Simulation summary

compound  space group  functional  remark  mixing enthalpy with respect to Fm-3m Fe₂CrMn and Fm-3m Fe₂MoMn [meV/atom]
Fe6Cr2MoMn3  Immm  GAM  doubtful: it includes the strain energy of another functional's geometry  2.687